First-principles data

When Nb$_{2}$TiHfO$_{8}$ in #47 is calculated with LAK, the mean density of states in a window of roughly ±0.4 eV centred on E$_{F}$ is 0.281 states/eV per atom, the electron spin polarization in an energy window around E$_{F}$ is 69.88 % and the largest atomic spin magnetic moment is 0.744 μ_B.
We ran DFT-LDA on RbVMnO$_{6}$ in #74 (+2.25% biaxial strain in the (100) plane, other dimensions held) and found that its mean density of states in a window of roughly ±0.4 eV centred on E$_{F}$ is 0.440 states/eV per atom, its electron spin polarization in an energy window around E$_{F}$ is 72.79 %, its largest atomic spin magnetic moment is 0.822 μ_B and its average in-plane stress (tensile positive) is 6.858 GPa.
We ran WC on ZrNbN$_{2}$ in #156 (remark: doubtful: it includes the strain energy of another functional's geometry) and found that its formation energy from the elements is -1.6 eV per atom.
We ran MACE-MPA-0 (machine-learned potential) on TaNbO$_{5}$ in #11 and found that its energy relative to the P2/m ordering is 1.338 meV per atom.